Simulation summary

r2SCAN+rVV10 gives C2H2N10Rb2 (P21/c) an average Rb Bader charge of 0.88 e, an average C Bader charge of 1.49 e, an average N Bader charge of -0.56 e and an average H Bader charge of 0.44 e.
r²SCAN gives Hf5Ga3 (P63/mcm) an electric field gradient (EFG) V$_{zz}$ at gallium nuclei of 5.67 ×10²¹ V/m², an EFG asymmetry parameter η at the Ga site of 0.09, an absolute value of the nuclear quadrupole coupling constant of gallium of 23.4 MHz and a Ga NQR frequency ν$_{NQR}$ (highest line) of 11.7 MHz.